Simulation summary

compound; symmetry; system; functional; computed band gap [eV]; experiment
ordered Ga0.6Al0.4P; No. 8; -; HSE06@PBE; 2.24; -
InGaNAs; P3m1; (11-20) surface, 7.5 Å film; PBEsol; 0.57; -
ordered Ge0.75Si0.25; No. 8; -; HSEsol; 0.88; -
scheelite-type PbWO4; I41/a; (001) surface, 12.3 Å film; PBEsol; 3.15; bulk PbWO4 (scheelite, I41/a): band gap 3.9 eV